{"formula": "reaction Cu(acac)2* → Cu(acac)* + acac* on Al-terminated θ-CuAl2(001) precovered with 5.5 CH3 per nm²", "case": "1.83 nm² cell, acac: acetylacetonate", "xc": "harmonic transition-state theory on r2SCAN+rVV10//rev-vdW-DF2", "remark": "the same calculation in rev-vdW-DF2 missed its lab check on clean surfaces' barriers; the saddle has no imaginary mode on a rigid slab; the surface itself rearranges; the layer rearranges into a higher form than its reference, and a lower one may exist; may be too fast, as any rise to the separated fragments isn't counted", "log10 of the reactive sticking coefficient at 300 °C, neglecting site blocking by the layer": 0.0}
{"formula": "elementary step CH3OH* → CH3O* + H* on CH2CHCH2-covered Rh(111) with 3.0 preadsorbed CH2CHCH2 per nm²", "case": "1.01 nm² cell", "xc": "harmonic transition-state theory on optB88-vdW//rev-vdW-DF2", "remark": "the same calculation in rev-vdW-DF2 missed its lab check on clean surfaces' barriers; any barrier to entering the layer is left out", "log10 of the reactive sticking coefficient at 300 °C, neglecting site blocking by the layer": -3.5}
{"formula": "the reaction Mo(CH2CHCH2)Cp(CO)2* → Mo(CH2CHCH)Cp(CO)2* + H* on Mo(110) precovered with 11.4 H per nm²", "case": "1.75 nm² cell", "xc": "harmonic transition-state theory on optB88-vdW//rev-vdW-DF2", "remark": "the same calculation in rev-vdW-DF2 missed its lab check on clean surfaces' barriers; may be too fast, as any rise to the separated fragments isn't counted", "log10 of the reactive sticking coefficient at 300 °C, neglecting site blocking by the layer": 0.0}
{"formula": "the reaction Ru(EtCp)2* → Ru(EtCp)* + (EtCp)* on Ru(0001) precovered with 0.6 (EtCp) per nm²", "case": "1.59 nm² cell", "xc": "harmonic transition-state theory on r2SCAN+rVV10//rev-vdW-DF2", "remark": "the same calculation in rev-vdW-DF2 missed its lab check on clean surfaces' barriers; any barrier to entering the layer is left out; DFT didn't follow the whole path; may be too fast, as any rise to the separated fragments isn't counted", "log10 of the reactive sticking coefficient at 300 °C, neglecting site blocking by the layer": -1.8}
{"formula": "reaction Ir(MeCp)(chd)* → Ir(chd)* + (MeCp)* on Ir(111) precovered with 5.0 O per nm²", "case": "1.61 nm² cell, chd: 1,3-cyclohexadiene", "xc": "harmonic transition-state theory on rev-vdW-DF2", "remark": "this method missed its lab check on clean surfaces' barriers; the barrier may be too high, as the path starts above the reactants' lowest state; any barrier to entering the layer is left out; DFT didn't follow the whole path; may be too fast, as any rise to the separated fragments isn't counted", "log10 of the reactive sticking coefficient at 300 °C, neglecting site blocking by the layer": -0.2}
{"formula": "the reaction SiI3N(C(CH3)(NCH3))(CH3)* → Me-amd* + SiI3* on Si-terminated MnP-type RhSi(011) (axes b < a < c)", "case": "Me-amd: N,N'-dimethylacetamidinate", "xc": "harmonic transition-state theory on optB88-vdW//rev-vdW-DF2", "remark": "the same calculation in rev-vdW-DF2 missed its lab check on barriers; only an estimate, as no saddle converged; a reactant or product has no intact minimum; further bonds break past the saddle", "log10 of the reaction probability per gas-surface collision at 300 °C": 0.0}
{"formula": "Si3H8* dissociation to SiH3SiH2SiH2* + H* over Si-terminated TiSi(210) (lattice constants b < c < a)", "xc": "harmonic transition-state theory on optB88-vdW//rev-vdW-DF2", "remark": "the same calculation in rev-vdW-DF2 missed its lab check on barriers; it probably has a faster way to split", "log10 of the reaction probability per gas-surface collision at 300 °C": 0.0}
{"formula": "Si2H6* dissociation to SiH3SiH2* + H* on Si-terminated IrSi(011) (cell axes ordered b < a < c)", "xc": "harmonic transition-state theory on RPBE//rev-vdW-DF2", "remark": "it probably has a faster way to split", "log10 of the reaction probability per gas-surface collision at 300 °C": -9.6}
{"formula": "ligand dissociation step AlH2(Me-amd)(ad) → AlH2(ad) + Me-amd(ad) on the Al/Ir-terminated (110) face of IrAl", "case": "Me-amd: N,N'-dimethylacetamidinate", "xc": "harmonic transition-state theory on r2SCAN+rVV10//rev-vdW-DF2", "remark": "the same calculation in rev-vdW-DF2 missed its lab check on barriers; the barrier may be far too high, as the path may not begin at the reactant's lowest pose; DFT didn't follow the whole path", "log10 of the reaction probability per gas-surface collision at 300 °C": 0.0}
{"formula": "SiClI3* dissociation to SiI3* + Cl* on Si-terminated PtSi(011) (cell axes ordered b < a < c)", "xc": "harmonic transition-state theory on rev-vdW-DF2", "remark": "this method missed its lab check on barriers; the path may rise further; it probably has a faster way to split; only an estimate, as no saddle converged", "log10 of the reaction probability per gas-surface collision at 300 °C": 0.0}
{"formula": "AlH(CH3)2_ad → AlH(CH3)_ad + CH3_ad on Ru-precovered RuAl(100) (Al-term., 22.3 Ru_ad/nm²)", "case": "1.07 nm² cell", "xc": "harmonic transition-state theory on r2SCAN+rVV10//rev-vdW-DF2", "remark": "the same calculation in rev-vdW-DF2 missed its lab check on clean surfaces' barriers; the barrier may be far too high, as the path may not begin at the reactant's lowest pose; the program warned about an electronic state; the layer is metastable; may be too fast, as any rise to the separated fragments isn't counted; further bonds break past the saddle", "log10 of the reaction probability per gas-surface collision at 300 °C": 0.0}
{"formula": "the reaction O2* → 2 O* on Si-terminated tetragonal MoSi2(112) precovered with 7.3 O per nm²", "case": "1.24 nm² cell", "xc": "harmonic transition-state theory on RPBE//rev-vdW-DF2", "remark": "the layer has a lower arrangement that the search missed; the surface itself rearranges; counts from the reactant's rearranged layer; the top may be too high, as its layer is in a higher form than the reactant's; may include a further rebuilding of the surface; any barrier to entering the layer is left out", "log10 of the reactive sticking coefficient at 300 °C, neglecting site blocking by the layer": 0.0}
{"formula": "reaction SiH3Cl* → SiH3* + Cl* on Si-terminated C54-TiSi2(111) precovered with 10.3 Cl per nm²", "case": "1.36 nm² cell", "xc": "harmonic transition-state theory on RPBE//rev-vdW-DF2", "remark": "the layer has a lower arrangement that the search missed; the barrier may be too high, as the path starts above the reactants' lowest state; the surface itself rearranges; counts from the reactant's rearranged layer; the top may be too high, as its layer is in a higher form than the reactant's; may include a further rebuilding of the surface", "log10 of the reactive sticking coefficient at 300 °C, neglecting site blocking by the layer": -34.9}